HCOOH* → HCOO* + H* on EtCp-precovered Ru(0001) (1.9 EtCp/nm²), periodic surface cell of 1.59 square nanometres by RPBE//rev-vdW-DF2 (remark: the clean surface's cell may differ in width) → difference in gas-referenced transition-state energy between the covered and clean surfaces (covered − clean) 0.12 eV
phosphosilicate glass (PSG) with P:Si = 1:8 (Si$_{32}$P$_{4}$O$_{74}$ model), reaction P-O + NH3 → P-NH2 + H-O of one molecule with one P-O bond, one site chosen for a low-lying TS, d(P–O) = 1.58 Å, ∠P–O–P = 132°, 4 O on the attacked P, 2 P on the leaving O by r2SCAN on r2SCAN+rVV10 geometries (remark: not checked against measurements; the glass is a bond-switching model; other bonds change too) → pre-reaction complex (PRC) formation energy from the free gas molecule and the empty glass host -0.51 eV
amorphous Ga$_{2}$O$_{3}$, Ga atom (neighbours O at 1.83, 1.88, 1.93, 1.95 and 2.14 Å; nearest metal Ga at 2.91 Å; 3.73 Å from the defect) at interstitial H (charge 0; as a hydroxyl; nearest metals Ga at 2.2 Å, Ga at 2.6 Å, Ga at 2.7 Å, Ga at 2.7 Å and Ga at 2.7 Å) by HSE06 on r2SCAN geometries (remark: not checked against measurements; a learned potential made the glass; this method's Ga and In couplings were 30 to 70% too small in two measured radicals; the isotropic part lacks core polarization; this form is never the stable one in HSE06) → Fermi contact term of the ⁶⁹Ga nucleus -20.4 MHz, principal hyperfine parameter A$_{ii}$(⁶⁹Ga), smallest by absolute value -20.0 MHz, intermediate-magnitude principal component of the gallium-69 hyperfine interaction -20.3 MHz, ⁶⁹Ga hyperfine coupling A$_{zz}$ (largest-magnitude principal value) -20.8 MHz
low-density a-InGaZnO$_{4}$ (ρ = 4.75 g/cm³), In atom (bonded to 4 O at 2.01 to 2.10 Å), pristine, quenched model 8 by LAK on r2SCAN geometries (remark: such values missed their lab check, which had only other elements; a learned potential made the glass) → ¹¹⁵In C_Q -113 MHz